DFT results

Formula & Symmetry & Method & Result \\
\hline
AlB2-type LuB2 & - & PBEsol & electrical resistivity due to phonon scattering at 300 K along the least resistive direction 9.01 μΩ·cm; resistivity anisotropy ρ_max/ρ_min 1.13; square-wire resistivity ρ (w = 8 nm, T = 300 K) 19.7 μΩ·cm \\
MgS3 & Fdd2 & r2SCAN, for one domain at 0 K & absolute c-axis piezoelectric strain coefficient d33 3.5 pC/N \\
NaWO2N & I4cm & HSE06 & computed band-gap energy 2.03 eV \\
RbTeO3 & Fm-3m & HSE06 & computed band-gap energy 0.65 eV \\
Sr2AlSbO6 & R3 & r²SCAN & electron effective mass m* 0.45 m_e \\
KMg2Zn2P3 & R-3m & r²SCAN & optical dielectric constant 8.49; lowest optical phonon frequency at Γ 45 cm-1; highest optical phonon frequency for q → 0 including the nonanalytic term 396 cm-1; average frequency ω_avg of the polar lattice vibrations 47 cm-1 \\
NbNiTe2 & Pmna & r²SCAN & computed band-gap energy 0.00 eV \\
Ge2C & P4_2/ncm & r²SCAN & formation enthalpy 0.40 eV atom⁻¹ \\